When Mo₂S₅ (molybdenum(V) sulfide) (C2/m, monoclinic) is calculated with r2SCAN+rVV10, the atomic volume is 19.1 A^3/atom.